According to r²SCAN+rVV10, KPuCl6 [C2/m] has an electron effective mass along a of 5.2 m_e and an effective mass of electrons along the crystallographic b axis of 6.5 m_e.
According to r²SCAN+rVV10, Rb2KZnBr5 [I4/mcm] has an effective mass of electrons in the (001) plane of 0.41 m_e and a me* along c of 0.37 m_e.
At the r²SCAN+rVV10 level, NH4La(C2O4)2 [P2_1/c] shows an electron effective mass in a direction tilted 2 degrees from the a axis of 1.5 m_e, an electron effective mass at 2° from the normal to the ab plane of 10 m_e and an effective mass of electrons along the crystallographic b axis of 30 m_e.
According to DFT-r2SCAN, zircon-type YAsO4 [I41/amd] has an effective mass of electrons in the (001) plane of 0.52 m_e and a me* along c of 0.47 m_e.
In experiments on ZnS (wurtzite, P63mc), the electron mass is 0.28 m_e (in the basal plane) and the electron mass is 0.28 m_e (along c). At the DFT-r2SCAN level, ZnS [P3m1] shows an effective mass of electrons in the (001) plane of 0.21 m_e and a me* along c of 0.20 m_e.
At the DFT-r2SCAN level, SrP2 [P2_1/c] shows a me* along c of 0.30 m_e, a conduction-band effective mass along the bc-plane normal of 0.93 m_e and an effective mass of electrons along the crystallographic b axis of 1.0 m_e.
At the r²SCAN+U level, ZnCoRhO4 [Imma] shows an effective mass of electrons along the crystallographic b axis of 0.72 m_e, a me* along c of 0.82 m_e and an electron effective mass along a of 0.97 m_e.
At the DFT-r2SCAN level, NaVO2F2 [P2_1] shows an effective mass of electrons along the crystallographic b axis of 1.1 m_e.
At the r²SCAN+rVV10 level, LiTlPuCl6 [P-31c] shows an effective mass of electrons in the (001) plane of 20 m_e and a me* along c of 26 m_e.
According to r²SCAN+rVV10, Cs3Dy2YS6 [C2/m] has an electron effective mass along a of 0.44 m_e, an effective mass of electrons along the crystallographic b axis of 0.44 m_e and an effective mass of electrons along the ab-plane normal of 0.56 m_e.
At the DFT-r2SCAN level, LiPt(SO4)2 [C2/m] shows an effective mass of electrons along the crystallographic b axis of 0.80 m_e and an electron effective mass along a of 3.7 m_e.
At the r²SCAN+rVV10 level, KUOS2 [P2_1/m] shows an effective mass of electrons along the crystallographic b axis of 11 m_e.
According to DFT-r2SCAN, Sr3Ce2ZrN6 [C2/m] has a me* at 14° from [101] of 0.63 m_e, an effective mass of electrons along the crystallographic b axis of 0.73 m_e and a me* at 15° from [10−1] of 0.82 m_e.
According to r²SCAN+rVV10, Tl2Te3 [C2/c] has a me* at 17° from [101] of 0.12 m_e, an effective mass of electrons along the crystallographic b axis of 0.26 m_e and a me* at 12° from [10−1] of 0.78 m_e.
At the r²SCAN+rVV10 level, CsPaAs2 [R-3m] shows an effective mass of electrons in the (001) plane of 12 m_e and a me* along c of 6.4 m_e.
At the r²SCAN+rVV10 level, KTlSr2Br6 [R3] shows an effective mass of electrons in the (001) plane of 1.1 m_e and a me* along c of 0.78 m_e.